DFT results

hydroxylated monoclinic HfO2(-111), with 2.3 terminal OH and 2.3 bridging OH per nm², reaction O-H* + Cu(acac)2 → O-Cu(acac)* + Hacac (first ligand exchange), 1.31 nm² cell | rev-vdW-DF2//r2SCAN+rVV10 (remark: not checked against measurements) | adsorption energy before reaction (negative if bound): -1.85 eV | reaction energy from separated reactants to separated products: -0.18 eV | ΔE_rxn from the separated reactants to the separated products, at the most favourable site found: -0.48 eV | E_rxn with the gaseous product still adsorbed, relative to the separated reactants: -0.86 eV | E_des of the gaseous product: 0.68 eV
amorphous Ta2O5 with 4.7×10¹⁴ OH/cm², reaction O-Ta(NMe2)4* + H2O → O-Ta(NMe2)3(OH)* + HNMe2 (co-reactant's ligand exchange; following O-H* + Ta(NMe2)5 → O-Ta(NMe2)4* + HNMe2; the grafted Ta is bonded to one O and one OH of the surface), 1.27 nm² cell | ωB97M-V//r2SCAN+rVV10 (remark: not checked against measurements; one patch of a glass that a learned potential made) | adsorption energy before reaction (negative if bound): -0.12 eV | reaction energy from separated reactants to separated products: 0.11 eV | ΔE_rxn from the separated reactants to the separated products, at the most favourable site found: -0.72 eV | E_rxn with the gaseous product still adsorbed, relative to the separated reactants: -0.92 eV | E_des of the gaseous product: 1.03 eV